First-principles data

[r²SCAN+D3(BJ)] RbHS in R3m, (11-20) surface, 7.7 Å film: γ_surf = 0.28 J m-2
[r2SCAN] rhombohedral CNb2Sb in R-3m, #166, (11-20) slab, 6.5 Å slab: γ_surf = 1.90 J m-2
[MS-B86bl] rhombohedral AgAlCu5Pt in R3m, #160, (11-20) slab, 10.4 Å slab (remark: doubtful: it includes the strain energy of another functional's geometry): γ_surf = 1.35 J m-2
[PET-MAD-S 1.6 (machine-learned potential)] cubic H6IrNaRa in F-43m, #216, (110) slab, 11.2 Å slab: γ_surf = 0.36 J m-2